β-Si3N4(0001) surface with 6.0 NH2/nm² and 6.0 NH/nm², reaction N-H* + N-ZnEt* → (N)2Zn* + C2H6 (later ligand exchange; following N-H* + ZnEt2 → N-ZnEt* + C2H6; the grafted Zn is bonded to one N and one NH2 of the surface), 1.50 nm² cell by r2SCAN+rVV10 (remark: may be largely strain) → length of the new Zn-N bond in the product 1.91 Å